r2SCAN+rVV10 gives Al(tBu)3 adsorbed on bare Cu(111) (coverage 0.67 per nm², intact) a shortest H-Cu bond length between adsorbate and surface of 2.01 Å, a largest Al-C bond length change, adsorbed minus free molecule of 0.025 Å and a largest C-H bond length change, adsorbed minus free molecule of 0.014 Å.